| crystal | case | functional | result |
|---|---|---|---|
| gaseous IrCp(CO)(N2) | name: carbonyl(cyclopentadienyl)(dinitrogen)iridium | ωB97X-D3(BJ) | minimum Ir–C distance between central atom and ligand 1.848 Å; longest centre–ligand distance r_max(Ir–C) 2.289 Å; distance between the central Ir atom and a coordinating N atom 1.948 Å; angle at Ir between C and the center of the Cp ring 136 °; bond angle ∠(C–Ir–N) 90 °; Cg–Ir–N angle (Cg = Cp ring centroid) 133 ° |
| gaseous IrCp(C2Me2)(CO) | name: (2-butyne)(carbonyl)(cyclopentadienyl)iridium | ωB97X-D3(BJ) | minimum Ir–C distance between central atom and ligand 1.827 Å; longest centre–ligand distance r_max(Ir–C) 2.298 Å; C-Ir-C2Me2 angle 91 degrees; angle at Ir between C and the center of the Cp ring 137 °; C2Me2-Ir-Cp angle 132 degrees |